DFT (PBEsol) predicts that Ta3WCo2 (Fmm2) has an E_form of -0.2 eV atom⁻¹. HISS gives Hg2Al (P21/m) a calculated E_g of 0.0 eV. DFT (r2SCAN) gives TiNbRu₄Rh₂Al₄ (No. 12) an E_form of -0.9 eV atom⁻¹. DFT (PBEsol) predicts that Sr₂B₂S₅ (No. 1) has a mean atomic volume of 25 Å3/atom. DFT (r2SCAN) gives TiTa4Mo (C2/m) (+0.75% uniaxial strain along [100]) an average DOS within approximately ±0.2 eV of the Fermi level of 1.236 states/eV per atom, a strain energy per atom of 0.525 meV atom⁻¹ and an axial stress under uniaxial loading (tensile positive) of 1.271 GPa. PET-OMat-S (machine-learned potential) predicts that CuPt-type In₀.₅Al₀.₅P (at 3 GPa) has an isotropic average of the lattice thermal conductivity tensor at room temperature of 33.65 W/(m K), a κ_L (⊥ c, 300 K) of 36.99 W/(m K), a κ_L,c(300 K) of 26.97 W/(m K) and a mean phonon thermal conductivity κ_ph at room temperature, excluding phonon-isotope scattering of 33.75 W/(m K). DFT (r2SCAN) gives Sn₃P₄ (No. 215) a bulk modulus B_0 of 48 GPa. PET-OMat-S (machine-learned potential) gives Sc₂AuAg₃ (No. 99) (remark: without LO-TO splitting) a highest-frequency Γ mode without LO–TO splitting of 217 cm⁻¹. vdW-DF3-opt2 gives BeHgS₂ (No. 115) (remark: doubtful: the cell and its end members may not have kept one structure) an energy relative to the composition-weighted average of BeS and HgS in their F-43m forms of 82.75 meV atom⁻¹. MACE-MPA-0 (machine-learned potential) predicts that In3Ga2As4Sb (R3m) (+2% biaxial strain in the (0001) plane) has a mean atomic volume of 29 Å3/atom. hybrid DFT (HSE06) gives CdCuSb (No. 216) a mean atomic volume of 21 Å3/atom. hybrid DFT (HSE06) predicts that V₅Ru (No. 65) (-0.75% biaxial strain in the (100) plane) (remark: without LO-TO splitting) has a highest-frequency Γ mode without LO–TO splitting of 327 cm⁻¹.